crystal, space group, theory, result
GaCuMg, "Pnma, orthorhombic", r2SCAN+rVV10, magnetization M 0.00 μB/atom
SrPr4Pt5, Cmcm, r2SCAN+rVV10, enthalpy of formation -1.10 eV per atom
sodium tellurite, "Cm, monoclinic", "r2SCAN, of the electrons alone, at long wavelengths", refraction index 1.789; birefringence δ 0.162
PtLa₆Br₁₀, "P1̄, triclinic", r2SCAN+rVV10, ρ_calc 5.41 g/cc; ΔE vs. competing phases 19 meV/atom; crystal binding energy relative to isolated atoms 4.71 eV per atom